ZnIn2SnN4 [I-42m] | r2SCAN meta-GGA | shear modulus G 61 GPa | Young's modulus 159 GPa
Ge3P4 [P-43m] | r2SCAN meta-GGA | shear modulus G 48 GPa | Young's modulus 116 GPa
orthorhombic LaYO3 [Pnma] | r2SCAN meta-GGA | shear modulus G 65 GPa | Young's modulus 170 GPa
Hf2Co3Ni4 [C2/m] | r2SCAN meta-GGA | shear modulus G 82 GPa | Young's modulus 216 GPa
Si2C6H18S [C2/c] | r2SCAN meta-GGA | shear modulus G 2 GPa | Young's modulus 5 GPa
Mg3Ag7Hg2 [P4/mmm] | r2SCAN meta-GGA | shear modulus G 16 GPa | Young's modulus 45 GPa
ZrTaN [P4/nmm] | r2SCAN meta-GGA | shear modulus G 108 GPa | Young's modulus 279 GPa
cesium hexafluorobromate (CsBrF6) [R-3] | r2SCAN meta-GGA | shear modulus G 6 GPa | Young's modulus 16 GPa